Computed values

Q: What does r2SCAN meta-GGA give for Ca8InGa2 in Immm?
A: The quadrupole coupling size (Ga) is 14.4 MHz and the highest NQR line (Ga) is 8.30 MHz.

Q: What does r2SCAN+rVV10 give for C10H4N2S2 in P-1?
A: The quadrupole coupling size (S) is 29.3 MHz and the highest NQR line (S) is 15.6 MHz.

Task: estimate the r2SCAN meta-GGA result for Sr2Pd4Ge3Bi in P-4m2.
Answer: quadrupole coupling size (Bi) 493 MHz and highest NQR line (Bi) 82.1 MHz

Q: What does r2SCAN meta-GGA give for K2ZrH6 in Ama2?
A: The quadrupole coupling size (Zr) is 24.2 MHz and the highest NQR line (Zr) is 6.83 MHz.

Task: estimate the r2SCAN+rVV10 result for ordered Ba0.5Ca0.5Se in R3m.
Answer: quadrupole coupling size (Ca) 0.331 MHz and highest NQR line (Ca) 0.071 MHz

Q: What does r2SCAN+rVV10 give for Ca2SbSe in C2/m?
A: The quadrupole coupling size (Sb) is 408 MHz, the highest NQR line (Sb) is 115 MHz, the field gradient Vzz (Se) is -2.12 ×10²¹ V/m² and the field gradient's asymmetry (Se) is 0.27.

Q: What does r2SCAN meta-GGA give for RbZn2F6 in P-31m?
A: The quadrupole coupling size (Zn) is 2.71 MHz, the highest NQR line (Zn) is 0.813 MHz, the field gradient Vzz (F) is 11.2 ×10²¹ V/m² and the field gradient's asymmetry (F) is 0.57.

Task: estimate the r2SCAN meta-GGA result for LaTiNbO6 in C2.
Answer: quadrupole coupling size (Nb) 36.6 MHz and highest NQR line (Nb) 5.82 MHz